Computed values

Task: estimate the r2SCAN+rVV10 result for ClF3 adsorbed on Si(100)-(2×1), with one F on each dimer atom (coverage 0.85 per nm², intact) (remark: at best metastable, as a reacted form is lower in r2SCAN+rVV10).
Answer: Bader net charge on the adsorbed molecule or its fragments -0.03 e and VL shift upon adsorption -0.18 eV

Task: estimate the r2SCAN+rVV10 result for SiMe2Cl2 adsorbed on hydroxylated α-Al2O3(0001), with 15.3 bridging OH per nm² (coverage 0.73 per nm², intact).
Answer: Bader net charge on the adsorbed molecule or its fragments 0.00 e and VL shift upon adsorption 0.42 eV

Q: What does r2SCAN+rVV10 give for atomic O adsorbed on bare bixbyite Y2O3(111) (coverage 0.52 per nm²)?
A: The Bader net charge on the adsorbed molecule or its fragments is -0.74 e, the VL shift upon adsorption is 0.07 eV and the adsorbate spin magnetic moment from Hirshfeld partitioning (absolute value) is 0.00 μB.

Q: What does r2SCAN+rVV10 give for adsorbed Mo(CO)6 on bare Rh(111) (coverage 1.01 per nm², intact) (remark: at best metastable, as a reacted form is lower in r2SCAN+rVV10)?
A: The Bader net charge on the adsorbed molecule or its fragments is -0.08 e and the ΔΦ is -0.49 eV.

Q: What does r2SCAN+rVV10 give for SiMe3(OMe) adsorbed on bare Ru(0001) (coverage 0.99 per nm², intact)?
A: The Bader net charge on the adsorbed molecule or its fragments is -0.02 e and the ΔΦ is -1.42 eV.

Q: What does r2SCAN+rVV10 give for NMe3 adsorbed on amorphous SiO2 with 2.1 OSiMe3 and 2.1 OH per nm² (coverage 0.69 per nm², intact) (remark: one small patch, and a learned potential made the glass; the surface is metastable, as it has a lower form)?
A: The Bader net charge on the adsorbed molecule or its fragments is 0.01 e and the VL shift upon adsorption is 0.08 eV.

Q: What does rev-vdW-DF2 give for atomic Ni adsorbed on Al/Ni-terminated NiAl(110) precovered with 2.4 Ni(Cp) per nm² (1.64 nm² cell)?
A: The net adsorbate charge (Bader partitioning of the electron density) is -0.39 e, the Δφ on adsorption is -0.07 eV and the harmonic ν_max of the adsorbate is 223 cm^-1.

Q: What does r2SCAN+rVV10 give for H2S adsorbed on a bare ZrN(100) slab (coverage 0.73 per nm², intact) (remark: the program warned about an electronic state; at best metastable, as a reacted form is lower in r2SCAN+rVV10)?
A: The Bader net charge on the adsorbed molecule or its fragments is -0.05 e and the ΔΦ is -0.02 eV.

Task: estimate the rev-vdW-DF2 result for CHCCH adsorbed on Co/Si-terminated CoSi2(110).
Answer: net adsorbate charge (Bader partitioning of the electron density) -1.54 e, ΔΦ_ads at an area of 1.21 nm² per adsorbate -0.27 eV and harmonic ν_max of the adsorbate 3064 cm^-1

Task: estimate the rev-vdW-DF2 result for CH3CH2CH2CH adsorbate on the silicon-terminated (112) face of tetragonal-phase WSi2.
Answer: net adsorbate charge (Bader partitioning of the electron density) -1.15 e, ΔΦ_ads at an area of 1.24 nm² per adsorbate -0.33 eV and harmonic ν_max of the adsorbate 3009 cm^-1

Q: What does rev-vdW-DF2 give for the cyclic fragment cyclo[CCCH2CHCHCHCHCH] on the Si-terminated IrSi(011) slab (cell axes b < a < c)?
A: The net adsorbate charge (Bader partitioning of the electron density) is -1.27 e, the ΔΦ_ads at an area of 1.57 nm² per adsorbate is -0.50 eV and the harmonic ν_max of the adsorbate is 3048 cm^-1.

Q: What does r2SCAN+rVV10 give for Zr(NMe2)4 adsorbed on Si0.5Ge0.5(100)-(2×1), with one H on each dimer atom (coverage 0.82 per nm², intact) (remark: one random arrangement of the alloy)?
A: The Bader net charge on the adsorbed molecule or its fragments is 0.01 e and the VL shift upon adsorption is -0.24 eV.

Task: estimate the rev-vdW-DF2 result for MoO(OH)Cl2 on Mo(321).
Answer: net adsorbate charge (Bader partitioning of the electron density) -1.87 e, ΔΦ_ads at an area of 1.11 nm² per adsorbate 0.12 eV and harmonic ν_max of the adsorbate 3429 cm^-1

Task: estimate the rev-vdW-DF2 result for CH3CH2C on Co(0001).
Answer: net adsorbate charge (Bader partitioning of the electron density) -0.41 e, ΔΦ_ads at an area of 0.85 nm² per adsorbate -0.52 eV and harmonic ν_max of the adsorbate 3013 cm^-1

Task: estimate the rev-vdW-DF2 result for CH3C(CH)CH3 on Cu(111).
Answer: net adsorbate charge (Bader partitioning of the electron density) -0.32 e, ΔΦ_ads at an area of 0.9 nm² per adsorbate -0.86 eV and harmonic ν_max of the adsorbate 3023 cm^-1

Task: estimate the rev-vdW-DF2 result for SiH2Cl adsorbed on the Si-terminated (111) face of C54-type TiSi2 after preadsorption of 10.3 Cl atoms per nm² (1.36 nm² cell) (remark: the surface itself rearranges; an adsorbed state may be short-lived; the layer has a lower arrangement that the search missed; may include a further rebuilding of the surface).
Answer: net adsorbate charge (Bader partitioning of the electron density) 0.12 e, Δφ on adsorption 0.02 eV and harmonic ν_max of the adsorbate 2262 cm^-1

Task: estimate the r2SCAN+rVV10 result for pyridine adsorbed on hydroxylated monoclinic HfO2(001), with 7.6 bridging OH per nm² (coverage 0.95 per nm², intact).
Answer: Bader net charge on the adsorbed molecule or its fragments 0.07 e and VL shift upon adsorption -1.20 eV

Task: estimate the rev-vdW-DF2 result for atomic Cu adsorbed on Al-terminated θ-CuAl2(001) precovered with 4.1 CH3 per nm² (1.46 nm² cell) (remark: the surface itself rearranges; an adsorbed atom has sunk below the surface).
Answer: net adsorbate charge (Bader partitioning of the electron density) -1.39 e, Δφ on adsorption -0.01 eV and harmonic ν_max of the adsorbate 189 cm^-1

Q: What does r2SCAN+rVV10 give for HfCp(NMe2)3 adsorbed on hydroxylated monoclinic ZrO2(-111), with 4.5 bridging OH per nm² (coverage 0.75 per nm², intact) (remark: at best metastable, as a reacted form is lower in r2SCAN+rVV10)?
A: The Bader net charge on the adsorbed molecule or its fragments is 0.06 e and the VL shift upon adsorption is -0.08 eV.

Task: estimate the rev-vdW-DF2 result for atomic H adsorbed on Si-terminated tetragonal MoSi2(112) precovered with 9.7 F per nm² (1.24 nm² cell) (remark: the surface itself rearranges; may include a further rebuilding of the surface).
Answer: net adsorbate charge (Bader partitioning of the electron density) -0.60 e, Δφ on adsorption 0.06 eV and harmonic ν_max of the adsorbate 1696 cm^-1

Task: estimate the r2SCAN+rVV10 result for adsorbed CHF3 on the NH-terminated TiN(111) surface, with NH groups occupying all of the next N positions (coverage 1.08 per nm², intact) (remark: an idealized termination).
Answer: Bader net charge on the adsorbed molecule or its fragments -0.04 e and ΔΦ 0.71 eV

Q: What does rev-vdW-DF2 give for TaF2/Al3Ta(110) (Al-terminated)?
A: The net adsorbate charge (Bader partitioning of the electron density) is -0.57 e, the ΔΦ_ads at an area of 1.4 nm² per adsorbate is 0.37 eV and the harmonic ν_max of the adsorbate is 611 cm^-1.

Task: estimate the rev-vdW-DF2 result for CH3NC(CH3)NC on Ni(111).
Answer: net adsorbate charge (Bader partitioning of the electron density) -0.50 e, ΔΦ_ads at an area of 0.85 nm² per adsorbate -1.10 eV and harmonic ν_max of the adsorbate 3068 cm^-1

Q: What does rev-vdW-DF2 give for SiHCl2 adsorbed on W(110) (remark: some starts fell apart, so it may be short-lived)?
A: The net adsorbate charge (Bader partitioning of the electron density) is -0.59 e, the ΔΦ_ads at an area of 1.14 nm² per adsorbate is 0.14 eV and the harmonic ν_max of the adsorbate is 1516 cm^-1.

Q: What does rev-vdW-DF2 give for O adatom on Ir(111) precovered with 5.8 O atoms per nm² (1.03 nm² cell)?
A: The net adsorbate charge (Bader partitioning of the electron density) is -0.76 e, the Δφ on adsorption is 0.04 eV and the harmonic ν_max of the adsorbate is 485 cm^-1.

Task: estimate the r2SCAN+rVV10 result for N2 adsorbed on a bare RuAl(110) slab (coverage 1.00 per nm², intact).
Answer: Bader net charge on the adsorbed molecule or its fragments -0.26 e and ΔΦ 0.15 eV

Task: estimate the r2SCAN+rVV10 result for SiH4(ads) on diamond(111) with one C–H bond per topmost C atom (coverage 1.14 per nm², intact).
Answer: Bader net charge on the adsorbed molecule or its fragments 0.00 e and VL shift upon adsorption -0.01 eV

Q: What does r2SCAN+rVV10 give for CO(ads) on surface-fluorinated wurtzite-structure ZnO(10-10) with 11.9 F per 100 Å² (coverage 0.75 per nm², intact) (remark: the surface is metastable, as it has a lower form; a bond of the surface opens)?
A: The Bader net charge on the adsorbed molecule or its fragments is 0.13 e and the VL shift upon adsorption is -0.31 eV.

Task: estimate the rev-vdW-DF2 result for HCO adsorbed on Pt(111).
Answer: net adsorbate charge (Bader partitioning of the electron density) 0.02 e, ΔΦ_ads at an area of 1.29 nm² per adsorbate -0.08 eV and harmonic ν_max of the adsorbate 2801 cm^-1